DFT results

At the HSE06 hybrid DFT level, Y₆P₂Sb₃As (space group Cm, no. 8) shows a ΔHf of -1.59 eV atom⁻¹.